Simulation summary

hafnium zinc nitride (Hf<sub>3</sub>Zn<sub>3</sub>N) (Fd-3m), Nb<sub>Hf</sub>, 1 in 12 by DFT-r2SCAN → electronic density of states near the Fermi level (within about 0.4 eV) 0.534 states/eV per atom
ThCuAsO (P4/nmm) by SG4 → volume per atom 16 A^3/atom
Sn4RuP4 (P1) by DFT-PBEsol → conduction-band effective mass 0.22 mₑ
CaCo2P2 (P3221), Rh substituting for Co (site 2 of 2), 1 in 12 by r2SCAN+rVV10 (remark: doubtful: the k-points may have missed a band edge, or a crossing of bands) → calculated width of the largest electronic gap close to E<sub>F</sub> 0.211 eV, calculated HOMO-LUMO gap 0.211 eV
VOF3, sheet by DFT-HSE06 → electron affinity 5.6 eV
arsenopyrite-type FeAsTe, (010) surface plane, 9.1 Å film by v2-sregTM → electron affinity 5.0 eV
NbSe2ICl (P-1), neutral I-on-Cl antisite, 30-atom cell by rVV10 → calculated width of the largest electronic gap close to E<sub>F</sub> 0.764 eV, calculated HOMO-LUMO gap 0.764 eV
Hf<sub>2</sub>Si (dihafnium silicide) (P-62m), (10-10) surface plane, 18.8 Å film by DFT-r2SCAN → electronic density of states near the Fermi level (within about 0.2 eV) 0.587 states/eV per atom